amorphous InGaZnO4 (cooled at 270 K/ps), O atom (bonded to 2 In, 1 Ga and 1 Zn; 3.29 Å from the defect) at interstitial H (charge -1; as a hydroxyl; nearest metals Zn at 2.5 Å, In at 2.7 Å, Ga at 2.9 Å, In at 3.0 Å and In at 3.0 Å) by LAK on r²SCAN geometries (remark: such values missed their lab check; a learned potential made the glass; it may ionize in a larger cell; metals trap two of the electrons, and in HSE06 such forms are almost never as stable as charge +1) -> C_Q(¹⁷O) -2.47 MHz